Ta substituting for Nb in A15 Nb3Al in Pm-3n (1 in 24) was studied in r2SCAN, where its energy of substitution equals 0.1 eV.
The In_Sn defect (next to 2 S and 4 Se) in ordered Pb2SnS1.5Se1.5 in P1 (1/4 substitution) was studied in r2SCAN (remark: doubtful: it includes the strain energy of another functional's geometry), where its energy of substitution equals 0.0 eV.
Si substituting for Al (site 1 of 2) in InAl2BP4 in R3m (1 in 8) was studied in PET-OMat-S (machine-learned potential), where its energy of substitution equals 1.0 eV.
The Bi_Te defect (10-fold site) in La2STe2 in Cmc2_1 (1/12 substitution) was studied in r2SCAN+D3(BJ)-ATM (remark: doubtful: it includes the strain energy of another functional's geometry), where its energy of substitution equals 2.3 eV.
Within HSE06, the Ga_Hg defect (site 1 of 2) in ordered Mg0.25Hg0.75Se in I-42m (1/12 substitution) (remark: doubtful: it includes the strain energy of another functional's geometry) is found to have an energy of substitution of -0.1 eV.
Within PBEsol, the Hg_Al defect in aluminum orthoniobate in I4_1md (1/6 substitution) is found to have an energy of substitution of 8.8 eV.
Within PBEsol, the Na_Hg defect in AgCuHgGeTe4 in I-4 (1/5 substitution) is found to have an energy of substitution of -0.6 eV.
The Pt_Au defect (next to 6 Bi and 2 Cu) in Au2Cu4Sn3Bi3 in P3m1 (1/6 substitution) was studied in r2SCAN (remark: doubtful), where its energy of substitution equals -0.7 eV.
Within r2SCAN+rVV10, the As_Se defect in ordered ZnS0.5Se0.25Te0.25 in I-4 (1/5 substitution) is found to have an energy of substitution of 2.1 eV.
Within MACE-MPA-0 (machine-learned potential), the Fe_Ni defect (site 1 of 2) in Zr2Ni2P3 in P-1 (1/8 substitution) is found to have an energy of substitution of 0.3 eV.
Within r2SCAN+SOC, V substituting for Ti in TiNb2Mo5 in I4/mmm (1 in 4) (remark: doubtful: it includes the strain energy of another functional's geometry) is found to have an energy of substitution of 0.0 eV.
Within HSE06, Co substituting for Mn (4-fold site) in LaMn7O12 in Im-3 (1 in 14) (remark: doubtful: it includes the strain energy of another functional's geometry) is found to have an energy of substitution of 1.7 eV.
Within r2SCAN+D3(BJ), the Nb_Zr defect (site 1 of 2) in ordered Hf0.5Zr0.5SeTe in P3m1 (1/6 substitution) is found to have an energy of substitution of 2.2 eV.
The Si_Ge defect (4-fold site) in Sr2Pt4AlGe3 in P-4m2 (1/12 substitution) was studied in PBEsol, where its energy of substitution equals -0.3 eV.
Within PBEsol, Ga substituting for In (next to 4 As) in In5AlP4As2 in P-4m2 (1 in 20) is found to have an energy of substitution of -0.3 eV.
Within PBEsol, the Pd_Hf defect in rock-salt hafnium(III) nitride (1/16 substitution) (remark: doubtful) is found to have an energy of substitution of 4.4 eV.
The Ga_Al defect (site 1 of 3) in Ag5Al3 in R3m (1/12 substitution) was studied in OFR2 (remark: doubtful: it includes the strain energy of another functional's geometry), where its energy of substitution equals 0.1 eV.
Within r2SCAN+D3(BJ), Te substituting for As (site 1 of 2) in Al7P5As2 in R3m (1 in 8) is found to have an energy of substitution of 1.4 eV.
The Lu_Pt defect in LT-TiPtGe (1/8 substitution) was studied in WC (remark: doubtful: it includes the strain energy of another functional's geometry), where its energy of substitution equals 1.8 eV.
The Ni_Ga defect (site 2 of 2) in CdGa4O7 in C2/c (1/8 substitution) was studied in r2SCAN, where its energy of substitution equals 3.5 eV.
The Pd_Pt defect in Sr6PtNi in P-31c (1/4 substitution) was studied in r2SCAN, where its energy of substitution equals 0.8 eV.
The Al_Ge defect (next to 4 Ir and 5 Ni) in IrNi3Ge2 in Pmc2_1 (1/8 substitution) was studied in PBEsol, where its energy of substitution equals -0.7 eV.
The Al_Hg defect in MnHgTe2 in R-3m (1/7 substitution) was studied in PBEsol, where its energy of substitution equals 0.6 eV.
Within r2SCAN+SOC, the Li_Sn defect (site 1 of 3) in AuSn4Sb3 in Pmn2_1 (1/16 substitution) (remark: doubtful: it includes the strain energy of another functional's geometry) is found to have an energy of substitution of -0.8 eV.